Calculated properties

crystal & symmetry & theory & remark & volume [Å³ per atom] \\
\hline
Zn4Hg4SeSTe6 & Cm & r2SCAN & - & 30.0 \\
SrSnCdSb$_2$ & Cmc2$_1$ & PBEsol & - & 29.8 \\
V$_5$Au & P2/m & PBEsol & doubtful: it relaxed to a cell whose proportions differ from the given one's by over 8% & 13.5 \\
In$_2$GaTe$_2$Se & Imm2 & PBEsol & - & 26.2 \\